Simulation summary

- barium uranium vanadium oxide Ba2UVO6 [R-3m]: r2SCAN+U mean net atomic charge of Ba from Bader analysis 1.58 e, mean net atomic charge of U from Bader analysis 2.72 e, mean net atomic charge of V from Bader analysis 1.98 e, mean net atomic charge of O from Bader analysis -1.31 e
- intermetallic Mg4InSn3 [Pmmm]: r²SCAN electronic density of states at the Fermi level N(EF) 0.37 per eV per atom
- KAlTi2O6 [C2/c]: r2SCAN + SOC spin splitting ΔEVB 0.00 meV, valence-band spin-splitting strength αv 0.00 eV Å, spin splitting ΔCB 0.00 meV, conduction-band spin-splitting constant α 0.00 eV Å
- SrYCuSe3 [P21/m]: r2SCAN + SOC r²SCAN bandgap including SOC 0.86 eV
- Al2SbAs [I-42d]: r2SCAN+rVV10 Al 3p electron count per atom (filled states) 1.8, Sb 5s electron count per atom (filled states) 1.4, antimony 5s band centre (filled states only, valence band top at zero) -9.21 eV, Sb 5p electron count per atom (filled states) 3.7, antimony 5p band centre (filled states only, valence band top at zero) -2.29 eV, As 4s electron count per atom (filled states) 1.4
- strontium lead fluoride Sr2PbF6 [Immm]: r²SCAN E(VB) − E(VB−1) 1.63 eV
- titanium cobalt boride Ti2CoB2 [Cmmm]: r²SCAN Ti 3d electron count per atom (filled states) 2.9, occupied Ti 3d band center relative to the Fermi level -2.29 eV, Co 3d electron count per atom (filled states) 7.7, occupied Co 3d band center relative to the Fermi level -2.38 eV, B 2p electron count per atom (filled states) 2.7, occupied B 2p band center relative to the Fermi level -3.96 eV
- sodium platinum fluoride Na3PtF7 [Cm]: r²SCAN energy above the ground-state hull 59 meV per atom, E_coh 3.73 eV atom⁻¹, density ρ 4.41 g cm⁻³, formation energy with SOC -2.377 eV atom⁻¹